{"compound": "clean (110) facet of Mo", "system": "reaction [C4H9S]* + Mo(PhEt)2 → [C4H9S]Mo(PhEt)* + PhEt (Mo(PhEt)2 = bis(ethylbenzene)molybdenum) at a full inhibitor layer of butanethiol (bound by BuSH → C4H9S* + ½ H2; 5.9 per nm²), less one molecule per cell,, 10 Pa gas pressure, 1.54 nm² cell", "method": "transition-state theory on optB88-vdW//r2SCAN+rVV10", "remark": "not checked against measurements; a structure isn't fully relaxed; from a constrained structure, not a true saddle; its electronic state is in doubt; the final products' energy is unknown; with estimated vibrations", "log10 of the net rate per site in s⁻¹ at 150 °C, for this reaction in the absence of competing ones": -53.9, "log10 of the net rate per site in s⁻¹ at 250 °C, for this reaction in the absence of competing ones": -44.0, "log10 of the net rate per site in s⁻¹ at 350 °C, for this reaction in the absence of competing ones": -37.2}
{"compound": "(0001) face of beta-Si3N4 bearing 6.0 NH2 and 6.0 NH species per square nanometre", "system": "N atom (in AlClH2N; bonded to 2 H and Al; accepting an H bond from N, donating an H bond to N) of the adsorbed product of the step N-AlMeCl* + NH3 → N-AlCl(NH2)* + CH4 (earlier: AlMe2Cl monomer binds at N-H and loses Me as CH4), coverage 0.67 × 10¹⁴ cm⁻²", "method": "HSE06 ΔSCF on r2SCAN+rVV10 geometries", "remark": "not checked against measurements; the product may have lower forms", "N 1s binding energy shift relative to N bonded to 3 H in gas-phase NH3 [eV]": -4.56}
{"compound": "rutile magnesium fluoride", "space_group": "No. 136", "system": "oxygen interstitial (O_i)", "method": "DD-RSH-CAM", "remark": "a lower state may be missing; the guest may have taken a host atom's site; the host's gap may be too wide; this method missed its lab check", "(-2/-1) thermodynamic transition level above the valence band edge [eV]": 9.54, "(-2/-1) thermodynamic transition level below the conduction band edge [eV]": 4.67}
{"compound": "Al(N(CH3)2)2I* decomposition to Al(N(CH3)2)I* and N(CH3)2* on the Al-terminated (110) surface of Al3Ta", "method": "rev-vdW-DF2", "remark": "this method puts whole depositions too far uphill", "reaction energy for separately adsorbed reactants and products [eV]": 0.33}
{"compound": "sapphire (aluminium oxide)", "system": "copper interstitial (Cu_i), N_defect = 1e20 cm^-3, charge state +1, free-carrier scattering omitted", "method": "PBEsol (partly with r2SCAN force constants) + T-matrix and Boltzmann transport", "remark": "the same calculation in r2SCAN missed its lab check on dopants that give free carriers; the defect's scattering is probably a little low; rough, as an atom is too loosely held to be harmonic", "average phonon-defect scattering rate at 2 THz [ns⁻¹]": 1.3, "average phonon-defect scattering rate at 3 THz [ns⁻¹]": 8.5, "average phonon-defect scattering rate at 4 THz [ns⁻¹]": 90, "average phonon-defect scattering rate at 6 THz [ns⁻¹]": 96, "average phonon-defect scattering rate at 8 THz [ns⁻¹]": 120, "average phonon-defect scattering rate at 12 THz [ns⁻¹]": 150}
{"compound": "wet-etch step in which aqueous H2PO4⁻ breaks the Sn-O bond of the SnO2 cluster model Sn(OH)3-OSn(OH)3", "system": "3 extra explicit H2O, [etchant] = 1 M, incoming ligand coordinates to the metal first", "method": "r2SCAN-D4/SMD//B3LYP-D4", "remark": "this method missed its lab check; the change with temperature is unreliable; the metal has fewer neighbors than in many solids, so may react far more easily than its film; the metal may hold too few waters; ωB97M-V's barriers on metals are below measured ones; forms with a further bridge, which can be much lower, were left out", "lg(k/s⁻¹) per bond from Eyring theory at 80 °C and c(etchant) = 1 mol/L": 6.8, "lg(k/s⁻¹) per bond from Eyring theory at 160 °C and c(etchant) = 1 mol/L": 7.8}
{"compound": "cubic cobalt aluminide (CoAl)", "space_group": "No. 221", "system": "bound O–vacancy pair, with the vacancy on the Co site,, O coordinated by 1 Co and 4 Al", "method": "r²SCAN", "remark": "run without spin, though r2SCAN would give the crystal moments", "O vibrational energy ħω (lowest of three modes, frozen host lattice) [meV]": 47, "energy quantum of the second-highest of the three localised oxygen vibrations with the host held fixed [meV]": 47, "highest vibrational mode energy ħω of O (host atoms fixed) [meV]": 60}
{"compound": "reduced-density amorphous InGaZnO4 (ρ = 4.75 g cm⁻³)", "system": "O atom (neighbours Ga at 1.84 Å (which has 4 O), Zn at 1.88 Å (3 O), In at 2.12 Å (5 O); 2.65 Å from the defect) at interstitial H (charge 0; as H on metal; nearest metals Zn at 1.6 Å, Ga at 3.5 Å, Ga at 4.1 Å, Ga at 4.2 Å and In at 4.4 Å)", "method": "HSE06 on r2SCAN geometries", "remark": "a learned potential made the glass; this form is never the stable one in HSE06", "oxygen-17 isotropic hyperfine coupling (HFC) [MHz]": -38.0, "principal ¹⁷O hyperfine coupling constant of smallest magnitude [MHz]": -9.0, "¹⁷O HFC tensor principal value of intermediate magnitude [MHz]": -10.0, "¹⁷O hyperfine principal value (largest in magnitude) [MHz]": -96.0}
{"compound": "antiferrodistortive strontium titanium oxide", "system": "aluminum incorporated on the titanium sublattice (Al_Ti), charge -1, atom: O with 1 Ti at 1.92 Å, 1 Al at 1.93 Å and 4 Sr at 2.69 to 2.77 Å, 1.9 Å from the defect", "method": "r2SCAN ΔSCF", "remark": "such values missed their lab check", "oxygen 1s core-electron binding energy minus its value at the same site in the defect-free lattice [eV]": -0.03, "O 1s BE shift referenced to the mean over O sites in the pristine host [eV]": -0.02, "initial-state contribution to the O 1s core-level shift relative to the same site in the perfect crystal [eV]": -0.26, "final-state contribution to the O 1s core-level shift relative to the same site in the perfect crystal [eV]": 0.23}
{"compound": "Mg in place of one Co atom 0.1 Å below the Co/Si-terminated CoSi(100) surface", "system": "Mg relaxes off the site", "method": "RPBE on rescaled rev-vdW-DF2 geometries", "remark": "the same calculation in rev-vdW-DF2 missed its lab check on pure metals", "energy change on moving the impurity to this site from an equivalent site 4.3 Å below the surface [eV]": -1.85}
{"compound": "non-crystalline In–Ga–Zn oxide with [In]:[Ga]:[Zn] = 4:1:1", "system": "Zn atom (neighbours O at 1.89, 1.99 and 2.11 Å; H at 1.66 Å; nearest metal Ga at 2.74 Å; 1.66 Å from the defect) at interstitial H (charge -1; as H on metal; nearest metals Zn at 1.7 Å, In at 2.1 Å, Ga at 2.2 Å, In at 3.2 Å and In at 3.7 Å)", "method": "r²SCAN", "remark": "such values missed their lab check; a learned potential made the glass; usually not the lowest form at this charge; includes a lasting rearrangement of the glass", "nuclear quadrupole coupling constant C_Q of ⁶⁷Zn [MHz]": 31.5, "EFG asymmetry parameter η": 0.79}
{"compound": "zinc-blende InP", "space_group": "F-43m", "system": "Ga on In's site, neutral, 1e20 defects/cm³", "method": "PBEsol (partly with r2SCAN force constants) + T-matrix and Boltzmann transport", "remark": "the same calculation in r2SCAN missed its lab check", "mean phonon-defect scattering rate τ⁻¹ at 0.5 THz from the force-constant perturbation V_K alone [ns⁻¹]": 0.0074, "mean phonon-defect scattering rate τ⁻¹ at 1 THz from the force-constant perturbation V_K alone [ns⁻¹]": 0.21, "mean phonon-defect scattering rate τ⁻¹ at 1.5 THz from the force-constant perturbation V_K alone [ns⁻¹]": 3.3, "mean phonon-defect scattering rate τ⁻¹ at 2 THz from the force-constant perturbation V_K alone [ns⁻¹]": 21, "mean phonon-defect scattering rate τ⁻¹ at 3 THz from the force-constant perturbation V_K alone [ns⁻¹]": 5.9}
{"compound": "cubic rhodium aluminide (RhAl)", "space_group": "No. 221", "system": "tungsten incorporated on the aluminum sublattice (W_Al)", "method": "LAK + defect scattering theory", "remark": "not checked against measurements", "dilute-limit defect resistivity per at.% [μΩ cm per at.%]": 35.4}
{"compound": "CH2CHCH2(a) → CH2CHCH(a) + H(a) on the Co(0001) facet", "method": "optB88-vdW//rev-vdW-DF2", "remark": "not checked against measurements", "reaction energy for separately adsorbed reactants and products [eV]": 0.04}
{"compound": "elementary step cyclo[C(CH(CH2)2)CCHC(CH3)(O)CCH]* -> cyclo[C(CH(CH)(CH2))CCHC(CH3)(O)CCH]* + H* on the Ru(10-15) surface", "method": "r2SCAN+rVV10//rev-vdW-DF2", "remark": "not checked against measurements", "reaction energy for separately adsorbed reactants and products [eV]": -0.43}
{"compound": "Al-doped tetragonal (P42/nmc) Hf0.5Zr0.5O2 with Al on 6.25% of cation sites and compensating vacancies on 1.56% of O sites", "system": "on a (111) polar-phase template at -1% epitaxial strain, in its own energetically favored orientation, one Hf15Zr15Al2O63 quasirandom configuration", "method": "r²SCAN", "remark": "the same calculation in r2SCAN+rVV10 missed its lab check; the tetragonal cell is distorted, and is tetragonal only on average", "energy relative to the polar orthorhombic Pca2_1 film [meV per formula unit]": 5.1}
{"compound": "B substituting for Si at the Σ5 (210)[001] symmetric tilt grain boundary in fluorite NiSi2", "system": "substituting on the most open Si site, one solute atom per 1.30 nm²", "method": "r²SCAN", "remark": "not checked against measurements", "segregation energy relative to a substitutional site in bulk NiSi2 (negative = favorable segregation) [eV]": -0.67}
{"compound": "TiO2 in the rutile structure", "system": "(110) film at -2% biaxial strain, space group Imma, the ideal rutile cell's axes a ≤ b, single domain at 0 K and fixed strain", "method": "DFT-LDA", "remark": "the same calculation in r2SCAN+rVV10 missed its lab check; the field probably drives it into or near another form; undoped rutile TiO2 comes out much too soft", "relative permittivity normal to the film between −1 and +1 MV/cm": 295, "out-of-plane polarization change ΔP_⊥ under an applied field of 1 MV/cm [μC/cm2]": 26.06, "volumetric energy storage density (ESD) at 1 MV/cm applied across the film thickness [J/cm³]": 14.40}
{"compound": "monoclinic HZO (HfZrO4)", "space_group": "No. 4", "system": "carbon incorporated on the hafnium sublattice (C_Hf), alloy with ordered site occupancies", "method": "HSE", "closest carbon–oxygen distance, charge state +4 [angstrom]": 1.26, "distance of the C atom from the lattice site, charge +4 [angstrom]": 1.31, "closest carbon–oxygen distance, charge state +3 [angstrom]": 1.26, "distance of the C atom from the lattice site, charge +3 [angstrom]": 1.29, "closest carbon–oxygen distance, charge state +2 [angstrom]": 1.26, "distance of the C atom from the lattice site, charge +2 [angstrom]": 1.30}
{"compound": "oxygen vacancy in TiN(001)/monoclinic HfO2(010)/TiN(001) capacitor stack with 7.5 nm⁻² of additional oxygen", "system": "N = 9.4×10¹³ cm⁻², m-HfO2 site coordinated to 3 Hf, 6.7 Å from the electrode's outermost plane at interface 2", "method": "r²SCAN", "remark": "one site in one model; includes a wider rearrangement of the stack; a lone defect's would differ; not checked against measurements", "E_f at the electrode's E_F (O2 molecule reference) [eV]": 5.66, "scavenging energy to move this site's O into the electrode (negative if favourable), on an inner site of the electrode's N, which is pushed towards the interface or into it [eV]": 4.96, "scavenging energy for moving this site's O into an existing N vacancy in the electrode (negative = favourable) [eV]": 0.47, "ΔE for O transfer from this site to the nearest interface (negative = exothermic) [eV]": 3.35}
{"compound": "diamond cubic Si", "space_group": "Fd-3m", "system": "interstitial F next to interstitial O, charge +1, C1 but nearly Cs symmetry, local vibrational mode: the highest of 3, an asymmetric Si-O-Si stretch", "method": "HSE06 at r2SCAN's lattice", "harmonic vibrational frequency (64-site supercell, single k-point) [cm^-1]": 1040}
{"compound": "CHCO(a) → CHC(a) + O(a) on the Rh(111) facet", "method": "harmonic transition-state theory on rev-vdW-DF2", "remark": "this method missed its lab check on barriers", "log10 of the forward rate coefficient in s⁻¹ at 200 °C": -6.8, "log10 of the forward rate coefficient in s⁻¹ at 300 °C": -3.4, "log10 of the forward rate coefficient in s⁻¹ at 400 °C": -1.1, "log10 of the backward rate constant in site⁻¹ s⁻¹ at 300 °C and unit coverages": -1.2}
{"compound": "reaction Ti(CH3CH(CH3)O)2(NH)* → Ti(CH3CH(CH3)OH)(CH3CH(CH3)O)N* on N/Ti-terminated TiN(100)", "method": "harmonic transition-state theory on RPBE//rev-vdW-DF2", "log10 of the forward rate coefficient in s⁻¹ at 200 °C": -7.6, "log10 of the forward rate coefficient in s⁻¹ at 300 °C": -4.2, "log10 of the forward rate coefficient in s⁻¹ at 400 °C": -1.7, "decadic logarithm of the backward rate coefficient in s⁻¹ at 300 °C": 9.3}
{"compound": "In-Zn-O in the amorphous phase (In:Zn at. ratio 1:1)", "system": "In atom (bonded to 6 O; 3.90 Å from the defect) at interstitial H (charge -1; as H on metal; nearest metals In at 1.7 Å, In at 1.9 Å, In at 2.7 Å, In at 2.8 Å and In at 3.4 Å)", "method": "HSE06 on r2SCAN geometries", "remark": "such values missed their lab check, which had only other elements; a learned potential made the glass; usually not the lowest form at this charge", "C_Q(¹¹⁵In) [MHz]": -190}
{"compound": "wurtzite AlN", "space_group": "P63mc", "system": "Ge migration by the interstitial mechanism, path: the lowest for long-range travel within one plane, charge 0", "method": "HSE", "remark": "not checked against measurements", "migration energy ΔE_m [eV]": 1.16}
{"compound": "hydroxylated monoclinic HfO2(-111), with 2.3 terminal OH and 2.3 bridging OH per nm²", "system": "loss peak (mostly the O-H stretch of hydrogen-bonded OH bonded to two Hf) in the infrared difference spectrum (after less before, reacting groups only, field normal to the surface, 20 cm-1 line width) of the step OH* + CF3COOH → O2CCF3* + H2O, 1.3 nm² cell", "method": "r2SCAN+rVV10", "remark": "such values missed their lab check in r2SCAN+rVV10; the product may have lower forms", "harmonic normal-mode frequency [cm^-1]": 3112}
{"compound": "OC(O)CC(O)CO adsorbed on Cu(111)", "method": "rev-vdW-DF2", "remark": "some starts fell apart, so it may be short-lived", "minimum adsorbate–surface C–Cu distance [angstrom]": 2.00, "minimum adsorbate–surface O–Cu distance [angstrom]": 1.99, "maximum O–C bond distance in the adsorbate [angstrom]": 1.38, "longest intra-adsorbate C-C bond length [angstrom]": 1.65}
{"compound": "N-doped tetragonal (P42/nmc) Hf0.5Zr0.5O2 with N on 9.38% of anion sites and charge-compensating O vacancies on 4.69% of O sites", "system": "no applied stress, one SQS realization with cell contents Hf16Zr16O55N6", "method": "r²SCAN", "remark": "the same calculation in r2SCAN+rVV10 missed its lab check", "mean static relative permittivity at constant strain": 39.1, "smallest principal component of the clamped static dielectric tensor": 22.9, "intermediate principal static dielectric constant (strain-clamped)": 38.5, "largest eigenvalue of the static dielectric tensor at fixed strain": 55.8}
{"compound": "Cl⁻ formation from gaseous SnCl2(OH)2 by electron-induced ion-pair dissociation, leaving SnCl(OH)2⁺", "method": "r2SCAN-D4//ωB97X-D3(BJ)", "remark": "not checked against measurements", "minimum energy thermochemically required for the reaction at 0 K [eV]": 8.38}
{"compound": "orthorhombic titanium monosilicide (TiSi)", "space_group": "No. 62", "system": "silicon vacancy (V_Si)", "method": "RPBE", "remark": "the same calculation in r2SCAN missed its lab check on diffusion in compounds", "E_f,eff (300 °C, stoichiometric composition) [eV]": 2.09}
{"compound": "peroxo defect of charge +2 arising from hole self-trapping in noncrystalline In-Zn oxide (In:Zn molar ratio 1:2)", "system": "Fermi level at the conduction band minimum, against the perfect film", "method": "r²SCAN", "remark": "a learned potential made the glass; not checked against measurements, and a related check on crystals missed", "standard deviation over sites at the top of the valence band of the formation energy (charge +2) [eV]": 0.27}
{"compound": "gas-phase dissociative attachment (e + Ti(CF3)Cl3 → CF3⁻ + TiCl3)", "method": "r2SCAN-D4//ωB97X-D3(BJ)", "remark": "not checked against measurements", "minimum energy thermochemically required for the reaction at 0 K [eV]": 0.61}